DFT results

GaAl4AsSb4(11-20) slab (#160), d_slab = 6.4 Å / HISS / calculated band-gap energy 0.8 eV
Fe4RhPt (#216), O_i⁰ center, 24-atom supercell, referenced to the pure elements / r2SCAN+rVV10 (remark: doubtful: it includes the strain energy of another functional's geometry) / defect formation enthalpy ΔHf 0.4 eV